First-principles data

r2SCAN+rVV10 run on Cs3FeS5 in C2/m finished: E_form = -1.0 eV per atom
r2SCAN meta-GGA run on Ba2Cr2N5 in I213 finished: E_form = -0.8 eV per atom
r2SCAN meta-GGA run on Na3PtH5 in Imm2 finished: E_form = -0.3 eV per atom
r2SCAN meta-GGA run on PaAl3 in Pm-3m finished: E_form = -0.3 eV per atom
r2SCAN+rVV10 run on Ba4Mn2Ti3As2O9 in I4mm finished: E_form = -2.8 eV per atom
r2SCANh run on Ba3PbHf2O9 in P-3c1, nonmagnetic calculation finished: E_form = -3.1 eV per atom
r2SCAN meta-GGA run on LiMg2Cu3 in Cmmm finished: E_form = 0.0 eV per atom
r2SCAN meta-GGA run on Zn3Al2Se6 in R3 finished: E_form = -0.9 eV per atom